Task: estimate the r2SCAN result for the (110) face of TaGe in Pnma.
Answer: workfunction 4.5 eV

Q: What does r2SCAN give for the (11-21) face of Ga2Cu3Ca in P6/mmm?
A: The workfunction is 3.8 eV.